DFT results

Task: estimate the HSE result for a regular C-C bond with added 2 F near the interface of SiO2 on the polar faces of 4H-SiC (model 4) (1.1 Å into the 4H-SiC from interface 1, the Si face, (0001), of 4H-SiC against SiO2) (remark: one site in one model; the passivant doesn't stay bonded at the defect; the defect moves or rebonds away from this site; this method missed its lab check).
Answer: transition level above valence band of 4H-SiC (+2/+1) 0.09 eV, transition level above valence band of 4H-SiC (+1/0) 0.26 eV and transition level above valence band of 4H-SiC (0/-2) 1.81 eV